{"formula": "amorphous indium gallium oxide with an atomic In:Ga ratio of 2:1", "case": "O atom (bonded to 1 In and 2 Ga; 2.96 Å from the defect) at an O vacancy holding one H (charge +1; as H on metal; the missing O was bonded to 1 In and 2 Ga; nearest metals Ga at 1.8 Å, Ga at 2.0 Å, In at 2.6 Å, In at 3.3 Å and In at 3.3 Å)", "xc": "LAK on r²SCAN geometries", "remark": "such values missed their lab check; a learned potential made the glass", "¹⁷O quadrupolar coupling constant C_Q [MHz]": 4.60}
{"formula": "(101) surface of α-cristobalite SiO2 with 4.9 Q³ silanols/nm²", "case": "band of the Si-O stretch of O bonded to Ge and Si (mixed with the Ge-O stretch of O bonded to Ge and Si; one mode per cell) at the reacting site after the step Ge-O-H* + Hf(NMe2)4 → Ge-O-Hf(NMe2)3* + HNMe2 (earlier: GeCl4 binds at O-H and loses Cl as HCl, then H2O replaces the grafted group's Cl with OH, releasing HCl (three times)), 1.6 nm² cell", "xc": "DFT (PBEsol)", "remark": "not checked against measurements; the product may have lower forms", "per-cell infrared absorption intensity for light polarized normal to the surface [km/mol]": 160}